CaO6SrTi2 in Fm-3m | DFT-PBE | shear modulus (VRH average): 107.9 GPa | modulus of elasticity (Hill average): 267.6 GPa
AlGaIn2O6 in R3 | DFT-PBEsol | shear modulus (VRH average): 82.32 GPa | modulus of elasticity (Hill average): 216.4 GPa | elastic modulus C11: 339.4 GPa | elastic modulus C12: 167.7 GPa | elastic modulus C13: 120.8 GPa | elastic modulus C33: 275.4 GPa
ScAlO3 in R3c | rigid-ion Morse (force field) | shear modulus (VRH average): 106.2 GPa | modulus of elasticity (Hill average): 272.9 GPa | elastic modulus C11: 408.2 GPa | elastic modulus C12: 170.7 GPa | elastic modulus C13: 119.5 GPa | elastic modulus C33: 302.5 GPa [experiment: ScAlO3 (perovskite, Pnma): shear modulus = 140 GPa (isotropic aggregate value)]
Ge8MoNiTiW in Pm | PET-OMat-S (machine-learned potential) | shear modulus (VRH average): 65.06 GPa | modulus of elasticity (Hill average): 163.3 GPa | highest phonon frequency at q = 0 for the cell used in the calculation: 294.2 1/cm | enthalpy of mixing ΔH_mix from the Pm end members TiMo2NiGe8 and TiW2NiGe8: 0.930 meV/atom | Poisson's ratio (Voigt–Reuss–Hill average): 0.255 | polycrystalline longitudinal sound velocity: 4.904 km s⁻¹
Ba2NaAgCu2O4 in P-1 | DFT-PBE | shear modulus (VRH average): 14.69 GPa | modulus of elasticity (Hill average): 39.46 GPa | highest phonon frequency at q = 0 for the cell used in the calculation: 581.0 1/cm | Poisson's ratio (Voigt–Reuss–Hill average): 0.343 | polycrystalline longitudinal sound velocity: 3.424 km s⁻¹ | transverse acoustic velocity vT in polycrystalline form: 1.674 km s⁻¹
O6SiSnTi in P1 | rigid-ion Morse (force field) (remark: doubtful: it relaxed to a cell whose proportions differ from the given one's by over 8%) | shear modulus (VRH average): 12.92 GPa | modulus of elasticity (Hill average): 27.88 GPa | highest phonon frequency at q = 0 for the cell used in the calculation: 984.1 1/cm | enthalpy of mixing ΔH_mix from the C2 end members SnSi2O6 and SnTi2O6: 9.939 meV/atom | Poisson's ratio (Voigt–Reuss–Hill average): 0.079 | polycrystalline longitudinal sound velocity: 3.006 km s⁻¹
AuCuSn2 in P312 | PET-OMAD-S (machine-learned potential) | shear modulus (VRH average): 25.57 GPa | modulus of elasticity (Hill average): 69.74 GPa | elastic modulus C11: 108.5 GPa | elastic modulus C12: 77.92 GPa | elastic modulus C13: 59.23 GPa | elastic modulus C33: 161.7 GPa
CoCu in P-3m1 | MEAM (force field) | shear modulus (VRH average): 65.34 GPa | modulus of elasticity (Hill average): 174.5 GPa | elastic modulus C11: 285.4 GPa | elastic modulus C12: 135.8 GPa | elastic modulus C13: 119.8 GPa | elastic modulus C33: 270.8 GPa